Simulation summary

Formula	Space group	Case	Functional	Remark	Result
zinc-blende GaP	F-43m	Si on Ga's site next to a vacancy of P, charge -1, spin 1/2, about C1 symmetry	DD-PBE0 on HSE06 geometries	a lower, rearranged state exists	net spin on all the Ga atoms 0.57 electrons; net spin on all the P atoms 0.38 electrons; net spin on all the Si atoms 0.05 electrons
wurtzite GaN	P63mc	Li on Ga's site next to a vacancy of N, charge 0, spin 1/2, about Cs symmetry	PBEsol on HSE06 geometries	this charge is never the stable one	net spin on all the Ga atoms 0.59 electrons; net spin on all the Li atoms 0.05 electrons; net spin on all the N atoms 0.36 electrons
monoclinic gallia	-	tin–lithium defect pair (Sn$_{\mathrm{Ga}}$–Li$_{\mathrm{Ga}}$), q = 0, S = 1/2, 6-fold and 6-fold coordinated Ga sites with mean O–Ga distances of 2.00 and 2.00 Å, approximate C1 symmetry	DD-PBE0 on HSE06 geometries	-	net spin on all the Ga atoms -0.01 electrons; net spin on all the Li atoms 0.00 electrons; net spin on all the O atoms 1.01 electrons; net spin on all the Sn atoms 0.00 electrons